Calculated properties

According to transition-state theory on rev-vdW-DF2//r²SCAN+rVV10, the reaction C2H3O2* + H2 → AcOH + H* at a full inhibitor layer of acetic acid (bound by AcOH + OH* → C2H3O2* + H2O; 4.1 per nm²) on non-crystalline TiO2 with 4.1 surface OH groups per square nanometer (1.46 nm² slab cell, gas phase at 10 Pa) (remark: r2SCAN+rVV10 missed its lab check on layers' densities and losses; one patch of a glass that a learned potential made) has a Arrhenius activation energy of desorption of the gaseous product (250 °C) of 0.97 eV and a log10 of the rate constant of desorption of the gaseous product in s⁻¹ (250 °C) of 8.8.
According to RPBE ΔSCF on r²SCAN+rVV10 geometries, a surface Si atom (bonded to 4 Ni and Si, and to Si of the adsorbate; 0.1 Å above the adsorbate-free surface's top heavy atom) beside reacted trisilylamine (split into H7NSi3 (on Ni and Si), H (on Si) and H (on Ni)) on bare NiSi(010), in the setting Pnma, whose b is the shortest axis (coverage 0.89 per nm²) (remark: its lab check passed, but had no case like this; the thin slab distorts; the surface is metastable, as it has a lower form; other products may be lower) has a core-level Si 2p3/2 binding energy (from the Fermi level, calibrated to one measured line) of 99.21 eV and a core-level Si 2p3/2 binding-energy shift (relative to the substrate's own line) of -0.47 eV.
According to rev-vdW-DF2, dissociation of surface-bound cyclo[CH2CH2CH2CH2CH2] into cyclo[CH2CH2CH2CH2CH]* and H* on RuAl(100) terminated by Al has a C-H distance in the transition state (breaking bond) of 1.54 Å, a magnitude of the transition state's imaginary frequency (rigid slab) of 1278 cm-1, a net Bader charge on the adsorbate in the transition state of -0.70 e and a zero-point correction to the forward barrier of -0.18 eV.
At the r²SCAN with HSE06 band edges level, a Zr_{C} center in 3C-silicon carbide (F-43m) (at the chemical-potential limit giving the lowest formation energy, Δμ(Zr) = -1.96 eV, Δμ(C) = -0.58 eV (elemental references)) (remark: not converged with the cell's size; an unsure finite-size correction; not checked against measurements) shows a formation energy with Fermi level at valence band top (charge +4) of 6.65 eV and a formation energy with Fermi level at valence band top (charge +3) of 6.82 eV.
At the harmonic transition-state theory on RPBE//rev-vdW-DF2 level, CH3C(CH)CH* → CH3CCH* + CH* on Al/Ni-terminated NiAl(110) shows a log10 of the forward rate constant in s⁻¹ (200 °C) of 2.8, a log10 of the forward rate constant in s⁻¹ (300 °C) of 4.5, a log10 of the forward rate constant in s⁻¹ (400 °C) of 5.8 and a log10 of the backward rate constant in s⁻¹ (300 °C, per site at unit coverages) of 4.4.
According to DFT-r2SCAN, a F_{O} center in alpha-quartz silica (P3_221) (charge state +1, C1 symmetry) has a mean distance from F to 2 Si neighbours (for the defect's F) of 1.754 Å and a net spin moment of 0 μB.
According to harmonic transition-state theory on optB88-vdW//rev-vdW-DF2, dissociation of H from adsorbed SiH2OC(CH3)(CHC(CH3)(O)), leaving SiHOC(CH3)(CHC(CH3)(O))* with H* also adsorbed, at Ru(10-11) (remark: the same calculation in rev-vdW-DF2 missed its lab check on barriers; no saddle, as the path falls straight to the products; a reactant or product has no intact minimum; further bonds break past the saddle) has a log10 of the backward rate constant in s⁻¹ (300 °C, per site at unit coverages) of 12.9.
At the PBEsol + dilute-defect thermodynamics level, an Al_{Sc} center in Al2Sc (Fd-3m) (remark: not checked against measurements) shows an effective formation energy at low temperature (stoichiometric crystal) of 1.43 eV.
At the r²SCAN + Boltzmann transport with a constant mean free path level, LaPdTl (P-62m) (r2SCAN structure) (remark: this method missed its lab check; so anisotropic that a polycrystal's value can lie far from the mean) shows an ordinary weak-field Hall coefficient at 295 K (negative if electron-like) (field along a) of 1.25 ×10⁻¹⁰ m³/C, an ordinary weak-field Hall coefficient at 295 K (negative if electron-like) (field along c) of 12.2 ×10⁻¹⁰ m³/C and an ordinary weak-field Hall coefficient at 295 K (negative if electron-like) (averaged over directions) of 4.90 ×10⁻¹⁰ m³/C.
At the DFT (LDA) level, Hf0.5Zr0.5O2 (polar orthorhombic, No. 29) doped with Ga and Ta on 3.12% and 3.12% of the cation sites respectively (fully relaxed, single Hf15Zr15GaTaO64 SQS) (remark: not checked against measurements) shows a Hill bulk modulus of 223 GPa and a Hill shear modulus of 111 GPa.
According to PBEsol ΔSCF on r²SCAN+rVV10 geometries, an N atom (in C6H18HfN3; bonded to 2 C and Hf; one of 2 alike) of the adsorbed product of the step O-H* + Hf(NMe2)4 → O-Hf(NMe2)3* + HNMe2 on hydroxyl-terminated beta-Ga2O3 (010) surface carrying 5.8 OH/nm² at terminal sites and 5.8 OH/nm² at bridging sites (θ = 0.73 nm⁻²) (remark: its lab check passed, but had no case like this; the product may have lower forms) has a core-level N 1s binding energy (from the vacuum level of the adsorbate-free surface, calibrated to one measured line) of 402.21 eV.
According to HSE06 on r²SCAN+rVV10 geometries, V_O at the 180° (100) DW in polar o-phase HfO2 (Pca2_1) (with the tetragonal pattern reversed and the polar layers in register, charge 0, defect at (0.25, 0.75, 0.25) of the non-polar parent's cell, 3-fold O site, one defect per 51 Å² of wall, wall moving with oxygen crossing the cation plane) (remark: not checked against measurements) has a barrier for the same area of wall without the defect of 0.097 eV.
At the r²SCAN+rVV10 level, AlMe2(OiPr) adsorbed on β-Si3N4(0001) with 6.0 F and 6.0 NH per nm² (coverage 0.67 per nm², intact) (remark: at best metastable, as a reacted form is lower in r2SCAN+rVV10) shows a deformation energy of the surface of 0.11 eV, a deformation energy of the adsorbate of 0.28 eV, an interaction energy of the deformed adsorbate and surface of -1.36 eV and a nonlocal dispersion term of the adsorption energy of -0.43 eV.
At the r²SCAN+rVV10 level, an S vacancy near the interface between amorphous SiO2 and monolayer MoS2, SiO2 on top (1.5 Å into the monolayer MoS2 from interface 1, total charge 0, reaction: the S vacancy + H2 → 2 H on its cations) (remark: one path at one site in one model; not checked against measurements) shows a reaction energy (final less initial state) of -0.17 eV.
According to r²SCAN-D4/SMD//B3LYP-D4, the wet-etch step in which aqueous F⁻ breaks the Ge-Si bond of the SiGe cluster model GeH(SiH3)2-SiH3 (explicit solvation by 3 extra waters, 1 molar etchant, direct channel, not via an adduct) (remark: this method missed its lab check; the change with temperature is unreliable; ωB97M-V's barriers for Ge and SiGe are far above those from measured etch rates) has a log10 of the Eyring rate per bond in s⁻¹ (80 °C, 1 mol/L of etchant) of -15.3.
According to r²SCAN+rVV10, one Sn atom on suspended single-layer 1T-HfS2 with a closest-spaced pair of V_S, one per face (at the relaxed adatom position) (remark: the spin state depends on the k-mesh) has a Hirshfeld moment of Sn of 0.99 μB and a net spin moment of 4 μB.